DFT results

Q: What does MACE-MPA-0 (machine-learned potential) give for a neutral Co vacancy in FeCoNi4 (space group Pmm2) (36-atom cell, from the pure elements)?
A: The defect formation energy is 1.58 eV.

Q: What does PET-OMat-S (machine-learned potential) give for a neutral Rh vacancy in YRhPt (space group Imma) (36-atom cell, from the pure elements)?
A: The defect formation energy is 1.77 eV.